First-principles data

| formula | symmetry | case | theory | result |
|---|---|---|---|---|
| MgMoN2 | P63/mmc | - | rev-vdW-DF2 | net moment 0.0 μB/atom |
| Al6Sr5O14 | Cmc21, no. 36 | - | an optimally tuned hybrid (PBE-based, with a spin-orbit correction) | calculated excess of the least direct gap over the band gap, by the optimally tuned hybrid 0.04 eV |
| AuSb | Fm-3m, no. 225 | - | r2SCAN, from the Fermi surface | mean plasma frequency 9.98 eV |
| (130)-oriented Sn6NiEr2 surface | Cmmm, no. 65 | NM calculation | r²SCAN | surface energy 0.8 J/m2 |